Calculated properties

formula & space group & system & functional & remark & result \\
\hline
polar Pca2_1 Hf₀.₅Zr₀.₅O₂(001) slab between the Ti faces of two TiN(111) electrodes shorted together & - & 8 cation planes thick, ordered alloy, rock-salt TiN strained to fit the film, abrupt single-domain model, polarization counted from cubic fluorite, with 1/2 N added for each outermost cation at its top interface & r2SCAN+rVV10 & not checked against measurements; a band edge is near the Fermi level in r2SCAN+rVV10, so carriers may spill into the film & average electron barrier of the two contacts, poled up minus poled down -0.24 eV \\
Pt₅CdAs & P4/mmm, tetragonal & r2SCAN-relaxed structure & HSE06 + Boltzmann transport with a constant relaxation time & the same calculation in r2SCAN missed its lab check on Hall coefficients for a constant mean free path & ordinary Hall coefficient for B ∥ a and ω_cτ ≪ 1 at 295 K (R_H < 0 for electrons) 2.29 ×10⁻¹⁰ m³/C; ordinary Hall resistivity per unit field ρ_H/B at 295 K for weak B along c (negative for electron-like conduction) 1.39 ×10⁻¹⁰ m³/C; directional mean of the ordinary Hall coefficient for ω_cτ ≪ 1 at 295 K (R_H < 0 for electrons) 1.99 ×10⁻¹⁰ m³/C \\
initially bare Cu(111), then modified (added F: 4.6 per nm²) & - & recoil ejection of F from the surface, kick along the outward normal to the F atom, which has 3 F-Cu bonds to the surface and is outermost, 0.66 nm² cell at 0 K & r2SCAN+rVV10 on r2SCAN geometries & the same calculation in r2SCAN missed its lab check on differences between elements' cohesive energies & energy to remove a neutral F atom to infinity without relaxation 4.12 eV \\
a-HfO₂ slab with 6.7 surface OH per nm² & - & reaction O-H* + Hf(MeCp)2Me(OMe) → O-Hf(MeCp)2Me* + MeOH (Hf(MeCp)2Me(OMe) = methoxo(methyl)bis(methylcyclopentadienyl)hafnium) at a full inhibitor layer of (dimethylamino)trimethylsilane (bound by SiMe3(NMe2) + H* → SiC3H9* + C2H7N; 2.5 per nm²), slab cell with a surface area of 1.19 nm² & rev-vdW-DF2//r2SCAN+rVV10 & not checked against measurements; a surface atom is drawn up, over an unknown barrier; one patch of a glass that a learned potential made & reaction energy from the separated reactants to the adsorbed products 1.50 eV; reaction energy from the separated reactants to the separated products 1.34 eV \\
CO on Mo/N-terminated β-Mo₂N(001) & - & - & r2SCAN+rVV10//rev-vdW-DF2 & the same calculation in rev-vdW-DF2 missed its lab check & E_ad (negative = bound) -2.15 eV; E_form (ref. CH₄(g), H₂O(g), H₂(g)) 0.92 eV \\
an extra Zn atom in amorphous Al2O3 & - & charge 0, mean over cells' lowest sites & r²SCAN & this method missed its lab check; a learned potential made the glass & shortest interatomic distance from Zn 2.17 Å \\
silanol-terminated alpha-cristobalite SiO₂ (101) surface (4.9 single OH/nm²) after a HCl uptake of 3.7 molecules/nm² & - & removal of one surface atom as H2O(g), A = 1.63 nm² per surface cell & rev-vdW-DF2//r2SCAN+rVV10 & not checked against measurements; an upper bound & removal energy at the easiest site found, with any ligands taken from the surface 1.03 eV \\
NiSi film grown by thermal ALD from sequential Ni(CH₂CHCH₂)₂ and SiH₃N(CH₃)₂ exposures, in that order, on Ni/Si-terminated NiSi(111) & - & doses: 10 Pa for 2 s then 100 Pa for 10 s, with 5 s purges & a mean-field microkinetic model on RPBE//rev-vdW-DF2 (worse than guessing on published processes) & this model missed its lab check; growth from the precursor alone may be false; the model has no sink for the precursor's carbon, so any that stays limits growth; no growth of NiSi, with solid C favoured; that may be false, as this functional puts deposition too far uphill & net Ni growth per cycle at 100 °C 0.00 atoms/nm²; net Si growth per cycle at 100 °C 0.00 atoms/nm² \\
free-standing ZrO₂ slab (parent phase: polar orthorhombic Pca21, orientation: (101), cation layers: 6) & - & polar axis along c, 3 H₂O adsorbed on each surface and 1 H⁺ transferred from the positive to the negative surface per 37 Å² cell & r2SCAN+rVV10 & not checked against measurements; sensitive to the arrangement of H & ΔE_vac (P+ surface minus P− surface) 1.24 eV; ionisation energy change ΔIE from the bare film (bulk band-edge reference, two-face average) -0.48 eV \\
a regular In-O bond near the interface of amorphous HfO2 on amorphous In2O3 & - & 0.5 Å into the amorphous In2O3 from interface 1, total charge 0, reaction: among the atoms of In-O + H2, a step that breaks In-O, In-O, In-O, In-O, In-O, In-O and H-H and forms In-O, In-O, In-O, In-H, In-H, In-O, In-O, In-O and O-H & r2SCAN+rVV10 & one path at one site in one model; not checked against measurements & ΔE = E_final − E_initial -0.66 eV \\
the aqueous conversion of [Ce(C6H4O2)(H2O)6]⁺ (dodecahedral, doublet, ligand bound by 2 phenolic O) to [Ce(C6H4O2)(H2O)5]⁺ (pentagonal bipyramidal, doublet, ligand bound by 2 phenolic O) & - & balanced by liquid water; ligand, in any protonation state: catecholate & ωB97M-V/SMD//B3LYP-D4 with 12 explicit outer waters and a learned potential's vibrations & not checked against measurements; unsure by about 10 kJ/mol & ΔG°(25 °C) 27.0 kJ/mol \\
the reactant complex of the gas-phase reaction Hf(CH3O)(MeCp)2(CH3) + B(OH)(OSiH3)2 → Hf(OB(OSiH3)2)(MeCp)2(CH3) + CH3OH & - & singlet; second reactant: a molecular model of boron's hydroxyl; surface modeled: silica & PBE0-D3(BJ)//ωB97X-D3(BJ) & not checked against measurements & enthalpy relative to the separated reactants at 298 K -41.7 kJ/mol \\
orthorhombic Pbcn (non-polar) HfO₂ doped with V at a 12.5% cation-site fraction, charge balanced by cation vacancies at a 3.12% cation-site fraction & - & zero stress, one Hf₂₇V₄O₆₄ special quasirandom structure (SQS) & r2SCAN+rVV10 & not checked against measurements & energy above the polar orthorhombic phase (Pca2_1) 12.7 meV per formula unit \\
MgF2(110) & - & ligand transfer F* + BCl3 → Cl* + BFCl2, which hands Cl to a top Mg atom (originally bonded to 5 F), 1.58 nm² cell & ωB97M-V//r2SCAN+rVV10 & r2SCAN+rVV10 missed its lab check on barriers; a higher saddle may lie on the way; no saddle was found; the ligand ends on another atom & max_(i<j) (E_j − E_i) along the reaction path, including desorption 0.55 eV \\
bcc Mo Σ13 (510)[001] symmetric tilt grain boundary containing Pd & - & substitutional at a Mo site 3.0 Å from the GB plane, one solute per 0.76 nm² & r²SCAN & this method missed its lab check & ΔE_seg (bulk Mo substitutional reference, negative = exothermic segregation) -0.33 eV \\
carborundum & P6₃mc, hexagonal & As_Si at the (0001) double Shockley stacking fault (2SSF) of type (6,2), 4H polytype, Zhdanov stacking sequence running towards the silicon face, in the +1 charge state & r²SCAN & not checked against measurements & dopant segregation energy at the site closest to the fault plane, taken from the side of the polar fault with the lower dopant energy, negative values meaning segregation is favored 0.088 eV; minimum segregation energy over sites near the planar fault, for the side of the polar fault on which the defect has the lower energy, negative if bound to the fault 0.024 eV \\